Calculated properties

Mg5HgO6 in P2/m, monoclinic was studied in MS2, where its harmonic mean of the directional hole effective masses equals 1.102 m_0.

BaB2C6 in Amm2, orthorhombic was studied in GGA-PBE, where its harmonic mean of the directional hole effective masses equals 0.280 m_0.

Within r²SCAN+D3(BJ), GeF4 in I4/mmm, tetragonal (pressure: 2 GPa) is found to have a harmonic mean of the directional hole effective masses of 2.511 m_0.

Within PBE+D3(BJ), ordered Cd0.5Hg0.5I2 in P-4m2, tetragonal is found to have a harmonic mean of the directional hole effective masses of 0.547 m_0, a Hill-averaged shear modulus G_H of 5.54 GPa, a modulus of elasticity (Hill average) of 14.66 GPa, an elastic stiffness coefficient c11 of 30.22 GPa and an elastic stiffness coefficient c12 of 4.61 GPa.

A sheet of GeS was studied in rVV10 (remark: doubtful: it relaxed to a cell whose proportions differ from the given one's by over 8%), where its harmonic mean of the directional hole effective masses equals 0.366 m_0.

Within RPBE, Ga4Al2P5As in Cm, monoclinic ((001) biaxial strain, ε = -1%) is found to have a harmonic mean of the directional hole effective masses of 0.287 m_0, an E(ε) − E(0) of 2.049 meV per atom and an average of the two in-plane principal stresses (tension taken as positive) of -1.455 GPa.

LaYSc2O6 in I-42m was studied in GGA-PBEsol (remark: doubtful), where its harmonic mean of the directional hole effective masses equals 1.009 m_0.

Within DFT-LDA, ordered Sc0.5In0.5N in R-3m, rhombohedral is found to have a harmonic mean of the directional hole effective masses of 0.406 m_0.

Within GLLB-SC, ZrGeO4 in P-4m2, tetragonal (remark: doubtful) is found to have a harmonic mean of the directional hole effective masses of 1.783 m_0.

4H-SiC was studied in revPBE, where its harmonic mean of the directional hole effective masses equals 0.602 m_0. In experiments on it, the hole mass is 1 m_e (4H, 300 K).

Within GGA-PBE, Li6HgO4 in P42/nmc, tetragonal is found to have a harmonic mean of the directional hole effective masses of 2.114 m_0.

Within GGA-PBE, GeZrTi2O8 in Imm2, orthorhombic is found to have a harmonic mean of the directional hole effective masses of 2.083 m_0.